First-principles data

Fe2InSi (space group P4/mmm, tetragonal), ferromagnetic | HISS | density of states within about 0.4 eV of the Fermi energy 0.316 states/eV per atom | near-EF spin polarization -35.06 % | maximum spin magnetic moment on a single atom 2.417 Bohr magnetons